First-principles data

## infinite-layer CaCuO$_2$, transition: Néel
HSE06 fit to orders results
mean-field Néel temperature T_N from HSE06 energy mapping: 780 K
θ$_{CW}$ (HSE06, fit to magnetic configurations): -906 K
HSE06 spin-wave bandwidth from exchange constants fitted to magnetic orderings: 403 meV
magnon speed from a fit to HSE06 energies of magnetic configurations: 166.0 km/s

## Mn$_6$TeO$_{12}$ in R$\bar{3}$, transition: Néel
HSE06 fit to orders results
mean-field Néel temperature T_N from HSE06 energy mapping: 121 K
θ$_{CW}$ (HSE06, fit to magnetic configurations): -83 K
HSE06 spin-wave bandwidth from exchange constants fitted to magnetic orderings: 15 meV
magnon speed from a fit to HSE06 energies of magnetic configurations: 3.5 km/s

## WMo$_2$O$_6$ in P$\bar{3}$1m, transition: Néel
HSE06 fit to orders results
mean-field Néel temperature T_N from HSE06 energy mapping: 2632 K
θ$_{CW}$ (HSE06, fit to magnetic configurations): -3055 K
HSE06 spin-wave bandwidth from exchange constants fitted to magnetic orderings: 448 meV
magnon speed from a fit to HSE06 energies of magnetic configurations: 147.1 km/s